Calculated properties

Compound; Symmetry; System; Method; Remark; Result
NiCo2S4; Fd-3m; -; r²SCAN; -; "shear elastic modulus 60 GPa; Young modulus 158 GPa"
B2 PdSc (1 1 1) surface; -; -; r2SCAN+rVV10; -; electron work function 3.49 eV
PtAgTeO6; C2/c; -; HSE06; -; computed energy band gap 1.28 eV
Ga3N20O56As (1 1 0) surface; I-4; -; r2SCAN+rVV10; perhaps lowered by a distortion; specific surface energy 0.30 J/m²
Ir3Si2; P-3m1; dilute V solute; r²SCAN; -; "dissolution energy of vanadium -0.82 eV; V solution enthalpy at saturation 0.74 eV; ΔV per V atom 2.2 Å³"
InSc3S6; C2/c; -; r2SCAN+rVV10; -; net magnetization 0.00 μ_B/atom
Co16Ta6Ge7; Fm-3m; -; r²SCAN; -; formation energy E_f of the most favorable swap defect between two different elements 1.55 eV
ScNiGe; Pnma; -; r²SCAN; -; "density ρ 6.34 g/cm3; decomposition energy ΔEd (compound minus competing phases) -59 meV atom⁻¹; energy of cohesion 5.04 eV per atom; DOS at EF 0.43 per eV per atom"
Hg7Cd24MoTe32; P-42m; -; r2SCAN+rVV10; -; net magnetization 0.00 μ_B/atom
CdZnGe2As4; I-4; (100) surface; r²SCAN; -; specific surface energy 0.66 J/m²
zircon-type NbBO4; -; -; r²SCAN; -; high-frequency dielectric constant ε∞ (r2SCAN) 5.47
orthorhombic NbSrO3 (0 1 0) surface; -; -; BEEF-vdW, on RPBE's structures; -; BEEF-vdW-computed energy of adsorption for CO -1.30 eV